| compound | case | method | remark | Hf 4f XPS binding energy shift from the pristine host (initial-state approximation, one atom 2.8 Å away from the defect center) [eV] |
|---|---|---|---|---|
| baddeleyite-type HfO2 | Zr_Hf-Ba_Hf pair, charge state -2 | r2SCAN meta-GGA | such values missed their lab check, which had only other elements | -0.50 |